Crystal  Case  Theory  Remark  Quadrupole coupling C_Q of ⁶⁷Zn [MHz]
underdense amorphous InGaZnO₄ of density 5.24 g/cm³  Zn atom (bonded to 4 O at 1.96 to 2.08 Å), pristine structure from quench run 2  LAK on r2SCAN geometries  such values missed their lab check; a learned potential made the glass  26.2